formula; system; functional; volume that one added Au atom takes up [Å³]; change of the cell's net moment with one Au atom added [μB]
CoSb2-type iridium pernitride; Au interstitial defect (Au_i); r2SCAN; 27.2; 0.85